Computed values

Compound; Space group; Case; Method; Result
(112)-oriented tetragonal Ni₆AlSi surface; P4/mmm, #123; slab: large; learned potential, on a structure that it relaxed and DFT didn't; "adsorption energy of H₂O predicted by a machine-learned interatomic potential on its own optimized structure, with no DFT optimization -0.42 eV; adsorption energy of NH₃ predicted by a machine-learned interatomic potential on its own optimized structure, with no DFT optimization -0.96 eV; ΔE_ads(H₂O) − ΔE_ads(NH₃) predicted by a machine-learning force field (MLFF) on a structure relaxed by the MLFF rather than DFT 0.544 eV"
(101̄4)-oriented rhombohedral Sc₂GeS surface; R3̄m, #166; slab: large; RPBE; ΔE_H (RPBE) 0.06 eV